Formula, Symmetry, Case, Method, Half the trace of the surface stress tensor (tensile positive) [N/m]
C5HfZr4 (001) surface, I4/mmm, "top layer ZrC, then ZrC and HfC", r2SCAN, 2.8